DFT results

LiMnP [Pnma] was studied in r2SCAN meta-GGA, where its largest atom-resolved magnetic moment equals 3.92 μB, its saturation magnetic polarisation J_s equals 0.00 T and its FM stabilisation energy against the most favourable competing order equals -364 meV per magnetic atom.
Rh2VIn [Fm-3m] was studied in GGA-PBE, where its formation enthalpy equals -0.27 eV atom⁻¹.
BaCaVO4 [P4/nmm] was studied in r2SCAN+U, where its ρ equals 5.08 g/cm^3 and its formation energy ΔE_cp relative to the most competing phases equals 81 meV per atom.
Within r2SCAN+rVV10, KLaTi2O6 [I-42m] is found to have a total magnetic moment per atom of 0.00 μ_B/atom.
B2O3 [Fdd2] was studied in HSE06 hybrid DFT, where its total magnetic moment per atom equals 0.00 μ_B/atom.
NaPt3Pb2 [P63/mmc] was studied in r2SCAN+rVV10, where its formation enthalpy equals -0.20 eV atom⁻¹.
Within r2SCAN meta-GGA, Fe2NiAl [P42/mmc] is found to have a formation enthalpy of -0.28 eV atom⁻¹.
SmSCl [Pmmn] was studied in GGA-PBE (remark: 4f moments left out), where its total magnetic moment per atom equals 0.00 μ_B/atom.